{"formula": "YSc3O8", "sg": "#8", "case": "-0.8% biaxial strain in the (010) plane", "xc": "DFT (r2SCAN)", "largest Sc–ligand distance in the first coordination shell [Å]": 2.299, "out-of-plane strain normal to (010) [%]": 0.901}
{"formula": "lithium niobate-type magnesium titanate", "xc": "DFT (r2SCAN)", "remark": "doubtful", "effective mass of electrons [m0]": 1.92}